Computed values

| Formula | Space group | Theory | Result |
|---|---|---|---|
| ordered CdSe0.2Te0.8 | C2/m | PBE | density ρ 6.847 g/cc; mean nearest-neighbor separation 2.947 Å; lattice constant a 14.32 Å; b lattice parameter 4.247 Å; c-axis length 10.57 Å; β (conventional cell) 119.7 degrees |
| CsGeCl3 | R3m | LDA | compression modulus 21 GPa |
| TiCoGe | P-62m | r2SCAN | mean density of states in a window of roughly ±0.2 eV centred on E_F 0.606 states/eV per atom; spin polarization near the Fermi level 16.77 %; maximum local spin moment 0.489 Bohr magnetons |
| Zn3Mg3S4Se2 | Cm | PBEsol | ⟨d_NN⟩ (Zn site, 6-fold coordination) 2.665 Å |